With DFT (r2SCAN), we obtain for KRhPbH$_{6}$ [F-43m] a mean electron mass of 0.52 electron masses.

Calculations on C$_{4}$H$_{6}$N$_{6}$O$_{3}$ [C2/c] with r2SCAN+rVV10 yield a mean electron mass of 32.00 electron masses.